Computed values

monoclinic Cd3Hg4ZnS8 in No. 6, substitutional Ag on the Cd site (site 3 of 3), 1 out of 6 by DFT-HSE06 (remark: doubtful: it includes the strain energy of another functional's geometry) → substitution energy 2.43 eV
TiSiGe in Fdd2, (010) surface, 4.3 Å film by DFT (LDA) → work function 4.45 eV
monoclinic MnCu2O5 in No. 12, neutral vacancy on the O sublattice (2-fold site), periodic cell with 32 atoms by DFT-r2SCAN → largest shift of a host atom 0.314 Å
tetragonal Ti2Ag in No. 139, substitutional Al on the Ti site, 1 out of 18 by DFT (LDA) → density of states within about 0.4 eV of the Fermi level 0.775 states/eV per atom
HfTiNbSn in P4mm, (110) surface, 9.9 Å film by r²SCAN+SOC → work function 4.40 eV
CoPtCu2 in P4mm by DFT-PBEsol → lowest optical phonon at the zone centre (negative if imaginary) 116.3 cm⁻¹
Ag2HgSnS2Te2 in C2, As substituting for S, 1 in 8 by MACE-MPA-0 (machine-learned potential) → substitution energy 0.76 eV
Ba2VPO7 in Cm, neutral O interstitial, 33-atom cell by DFT-PBEsol → calculated widest gap near the Fermi level 2.918 eV, calculated gap between filled and empty levels 2.918 eV